Computed values

DFT (LDA) gives the (001) surface of PbF3 (Fm-3m) (9.0 Å film) a CBM depth below vacuum of 5.99 eV. r2SCAN+D3(BJ) gives the (001) facet of cubic CaTiF₆ (calcium titanium fluoride) (Fm3̄m) (8.2 Å thick) a CBM depth below vacuum of 4.66 eV.